First-principles data

crystal	symmetry	case	method	result
PbSnMg4O8	F-43m	-	LDA	bulk modulus 152 GPa
Fe3Sn	Fm-3m	(110) surface, 6.3 Å film	RPBE	calculated band gap 0.00 eV
Be2KBO3F2	R32	P_O center, 1-in-12 replacement	PBE	net spin moment of the cell 1 μB; largest spin moment on one atom 0.209 μB
AlGa2InO6	Cm	Va_Ga⁰ center (site 2 of 2), 30-atom host supercell	HSE06@PBE	calculated widest gap near the Fermi level 1.337 eV; calculated gap between filled and empty levels 0.611 eV; net spin moment of the cell 3 μB; largest spin moment on one atom 0.458 μB